Computed values

Compound; Space group; System; Theory; Remark; Result
a-Si:H (10% H, H12Si108 cell); -; reaction Si-Si + H2S → Si-SH + H-Si of one molecule with one Si-Si bond, arithmetic mean across 3 typical bonds; r2SCAN on r2SCAN+rVV10 geometries; "barely checked against measurements; a learned potential made the glass; some cells of the glass have a lower form; probably about 0.2 eV too low, to judge by coupled cluster on molecules; many such bonds gave no path; at some sites the attacked bond doesn't fully break"; TS energy (relative to the isolated molecule and bare glass) 2.38 eV
4H-silicon carbide; P6_3mc, No. 186; substitutional Mg impurity at the Si site paired with a substitutional Ti impurity at the Si site, 4H polytype, charge -1, spin 1/2, on the quasi-cubic site of Si and the quasi-cubic site of Si, about C1 symmetry, nucleus: Si with 4 C at 1.85 to 1.89 Å, 1.85 Å from the atom with the most spin, mean of 2 alike; DD-PBE0 on HSE06 geometries; -; Voronoi spin population of the atom 0.005 electrons
hydrogen-free diamond(100) (2×1) symmetric-dimer surface; -; "surface C atom (bonded to 3 C, and to Hf of the adsorbate; 0.2 Å above the adsorbate-free surface's top heavy atom) beside intact adsorbed HfCl4, adsorbate coverage of 0.99 per nm²"; r2SCAN+rVV10; a lower magnetic state wasn't used; "length of the shortest carbon–carbon bond 1.54 angstrom; longest C–C bond length 1.60 angstrom; substrate–adsorbate bond distance d(C–Hf) 2.33 angstrom"
α-alumina; R-3c, No. 167; substitutional C impurity at the O site, neutral charge state, spin moment 2 μ_B, defect density 1×10²⁰ cm⁻³; r2SCAN + T-matrix and Boltzmann transport; "this method missed its lab check; leaves out scattering by the defect's spin or reorientation"; "mean defect scattering rate of 2 THz phonons 0.11 ns⁻¹; mean defect scattering rate of 3 THz phonons 0.63 ns⁻¹; mean defect scattering rate of 4 THz phonons 2.1 ns⁻¹; mean defect scattering rate of 6 THz phonons 15 ns⁻¹; mean defect scattering rate of 8 THz phonons 57 ns⁻¹; mean defect scattering rate of 12 THz phonons 78 ns⁻¹"
β-gallium oxide; -; substitutional Ge impurity at the Ga site paired with a substitutional Mg impurity at the Ga site, charge +1, spin 1/2, on the Ga site with 4 O at a mean 1.84 Å and the Ga site with 6 O at a mean 2.00 Å, about C1 symmetry, nucleus: Ge with 4 O at 1.73 to 1.77 Å, part of the defect, 3.71 Å from the atom with the most spin; r2SCAN on HSE06 geometries; -; "nuclear quadrupole coupling constant C_Q of ⁷³Ge 25.4 MHz; Voronoi spin population of the atom 0.000 electrons"
elementary step Ta(HI)NI3(ad) → TaNI3(ad) + HI(ad) on ε-TaN(10-11) terminated by N atoms; -; -; r2SCAN+rVV10//rev-vdW-DF2; this method puts whole depositions too far uphill; reaction energy for separately adsorbed reactants and products -1.09 eV
NiAl; Pm-3m; randomly placed Ru atoms on Ni sites, 6.1 per 100 lattice sites, or 12% of the Ni sites; LDA on PBEsol geometries; -; Fermi-level DOS per atom 0.44 states/(eV atom)
hydroxylated (101) face of α-cristobalite SiO2 with 4.9 OH nm⁻² present as single silanols; -; "band of the bend of OH bonded to Si (mixed with the antisymmetric Al-O stretch of OH bonded to Al; the lower in wavenumber of 2 such; one mode per cell) at the reacting site before the step Al-O-H* + Hf(NMe2)4 → Al-O-Hf(NMe2)3* + HNMe2 (earlier: AlMe3 monomer binds at O-H and loses Me as CH4, then H2O replaces the grafted group's Me with OH, releasing CH4 (twice)), A_cell = 1.6 nm²"; r2SCAN+rVV10; less sure, as it couples to atoms that were held; fraction of the band's vibrational character from the assigned motion 31 %
Ru(0001)-(2×2)-O (hcp hollow, 1/4 ML); -; "band of the skeletal bend at N bonded to two C and two Ru (mixed with the symmetric Ru-N stretch of N bonded to two C and two Ru; the higher in wavenumber of 2 such; one mode per cell) at the reacting site after the step Hf(NMe2)4 → Hf(NMe2)3* + NMe2*, A_cell = 1.0 nm²"; r2SCAN+rVV10; the product may have lower forms; fraction of the band's vibrational character from the assigned motion 49 %
the reaction SiBr* + H* → HBr* + Si* on W(110); -; -; harmonic transition-state theory on RPBE//rev-vdW-DF2; only an estimate, as no saddle converged; "log10 of the forward rate constant in s⁻¹ at 200 °C, per site at unit coverages -9.7; log10 of the forward rate constant in s⁻¹ at 300 °C, per site at unit coverages -5.6; log10 of the forward rate constant in s⁻¹ at 400 °C, per site at unit coverages -2.7; log10 k_b (s⁻¹ per site, unit coverages) at 300 °C 9.5"
diamond-cubic germanium; Fd-3m, No. 227; Mn in an interstitial position, at the measured lattice, charge +1, spin 2, about C3v symmetry, nucleus: Ge with 4 Ge at 2.43 to 2.51 Å and 1 Mn at 2.59 Å, 2.59 Å from the atom with the most spin, mean of 3 alike; HSE06; the isotropic part lacks core polarization; "principal HFCC A(⁷³Ge), smallest in magnitude 0.50 MHz; principal HFCC A(⁷³Ge), intermediate in magnitude 0.81 MHz; germanium-73 hyperfine interaction along the principal axis of strongest coupling 2.16 MHz"
dissociation of Fe(CO)3(PF3)⁺ into Fe(CO)3⁺ and PF3 in the gas phase; -; -; ωB97M-V//ωB97X-D3(BJ); "not checked against measurements; far from the other functionals; a ground state's spin is unsure"; fragmentation energy at 0 K 0.80 eV
h-boron nitride; -; substitutional C impurity at the N site paired with a substitutional O impurity at the N site, at the measured lattice, charge +1, spin 1/2, about Cs symmetry, nucleus: N with 3 B at 1.40 to 1.48 Å, 2.53 Å from the atom with the most spin; PBEsol on HSE06 geometries; -; "a_iso(¹⁴N) 0.63 MHz; ¹⁴N dipolar HFCC A_dip (A∥ = A_iso + 2A_dip) 2.71 MHz; ¹⁴N nuclear quadrupole coupling constant -0.57 MHz; Voronoi spin population of the atom 0.051 electrons"
I-covered Si(100) at 13.5 I atoms/nm², starting from the clean p(2×2) buckled-dimer surface; -; A = 1.18 nm² per surface cell; r2SCAN+rVV10; "a rebuilt layer, which a real surface needn't reach; from a provisional projection"; "⟨ICOHP⟩ of I–Si bonds, added I bound to 1 Si -5.10 eV; ICOBI bond index of the I–Si bonds, averaged over added I with Si coordination number 1 0.89"
β-phase Si3N4 (0001) surface functionalized with NH2 at 6.0 groups/nm² and NH at 6.0 groups/nm²; -; etch step (*N)2(*NH)Si(OH) + H2O(g) + NH3(g) → (*N)2Si(OH)2···*NH2 + NH3(g) (H2O adding across the Si-N back bond (to *NH), with NH3 as the proton's relay), 1.50 nm² slab model; RPBE//r2SCAN+rVV10; "not checked against measurements; a better way to the gas may need less"; E_des of the gaseous product 0.03 eV
HBr/TiO2(110) (rutile, 7.8 molecules nm⁻² adsorbed on the clean surface); -; A = 1.15 nm² per surface cell; r2SCAN+rVV10; "a rebuilt layer, which a real surface needn't reach; sensitive to the slab's thickness"; avg. Bader partial charge, surface Ti carrying 1 added Br, after modification 2.30 e